Hf3Zr3FeSe2 (P-62m, hexagonal), m/n superlattice, m = 1, n = 1 by r²SCAN → mass density 9.931 g/cm^3, average nearest-neighbor distance ⟨dNN⟩ 2.714 Å, length of lattice vector a 7.512 Å, c-axis lattice parameter 3.500 Å, average distance from Hf to its 2 nearest neighbors 2.528 Å, average distance from Zr to its 2 nearest neighbors 2.862 Å
Nb6GaPt (Pm-3, cubic) by GGA-PBEsol → mean atomic volume 16.8 Å³ per atom